First-principles data

Calculations on electrons in Ga2SiTe (I-42d) with r2SCAN with spin–orbit coupling (remark: The undoped crystal's own electrons and holes change the coefficient by 10 μV/K or more up to 10¹⁸ per cm³ at 900 K, and the second set's often at heavier doping and lower temperature too. Those values hang on the gap, and on giving electrons and holes the same relaxation time. r2SCAN usually makes a gap too narrow. HSE06 gives these bands a gap of 1.28 eV) yield a Seebeck coefficient S at room temperature and doping concentration 1e+18 cm⁻³ of -541 μV/K, a Seebeck coefficient S at room temperature and doping concentration 1e+19 cm⁻³ of -346 μV/K, a Seebeck coefficient S at room temperature and doping concentration 1e+20 cm⁻³ of -168 μV/K and a Seebeck coefficient S at room temperature and doping concentration 1e+21 cm⁻³ of -52 μV/K.
Calculations on conduction-band electrons in rock salt SnTe with HSE06 with spin–orbit coupling yield a Seebeck coefficient S at room temperature and doping concentration 1e+18 cm⁻³ of -119 μV/K, a Seebeck coefficient S at room temperature and doping concentration 1e+19 cm⁻³ of -182 μV/K, a Seebeck coefficient S at room temperature and doping concentration 1e+20 cm⁻³ of -101 μV/K and a Seebeck coefficient S at room temperature and doping concentration 1e+21 cm⁻³ of -52 μV/K.
With r2SCAN with spin–orbit coupling, we obtain for conduction-band electrons in ordered RuSb₀.₅As₁.₅ (No. 6) (remark: The undoped crystal's own electrons and holes change the coefficient by 10 μV/K or more up to 10¹⁸ per cm³ at 300 K, up to 10¹⁹ at 600 K and up to 10²⁰ at 900 K, and the second set's often at heavier doping and lower temperature too. Those values, of which some even have their sign reversed, hang on the gap, and on giving electrons and holes the same relaxation time. r2SCAN usually makes a gap too narrow. HSE06 gives these bands a gap of 0.64 eV) a Seebeck coefficient S at room temperature and doping concentration 1e+18 cm⁻³ of -525 μV/K, a Seebeck coefficient S at room temperature and doping concentration 1e+19 cm⁻³ of -343 μV/K, a Seebeck coefficient S at room temperature and doping concentration 1e+20 cm⁻³ of -163 μV/K and a Seebeck coefficient S at room temperature and doping concentration 1e+21 cm⁻³ of -59 μV/K.
With r2SCAN with spin–orbit coupling, we obtain for valence-band holes in AgCuAl₂Se₄ (No. 121) (remark: The undoped crystal's own electrons and holes change the coefficient by 10 μV/K or more up to 10¹⁸ per cm³ at 900 K, and the second set's often at heavier doping and lower temperature too. Those values hang on the gap, and on giving electrons and holes the same relaxation time. r2SCAN usually makes a gap too narrow. HSE06 gives these bands a gap of 1.68 eV) a Seebeck coefficient S at room temperature and doping concentration 1e+18 cm⁻³ of 551 μV/K, a Seebeck coefficient S at room temperature and doping concentration 1e+19 cm⁻³ of 358 μV/K, a Seebeck coefficient S at room temperature and doping concentration 1e+20 cm⁻³ of 187 μV/K and a Seebeck coefficient S at room temperature and doping concentration 1e+21 cm⁻³ of 73 μV/K.